DFT results

TASK run on C_O defect near the interface between amorphous HfO2 and the amorphous In2O3 beneath it, z = 6.4 Å into amorphous In2O3, with z = 0 at interface 1 (remark: one site in one model; shallow levels aren't counted; includes a wider rearrangement of the stack; a lower state of another sort isn't counted) finished: stable charge state across the a-In2O3 band gap = 6 e